DFT results

[GGA-PBEsol] layered hexagonal (held flat) GaN with Zn on 4.17% of the cation sites and Hf on 4.17% of the cation sites, stress-free, one quasi-random Ga44Zn2Hf2N48 cell (remark: not checked against measurements): energy relative to the wurtzite phase = 408.3 meV per formula unit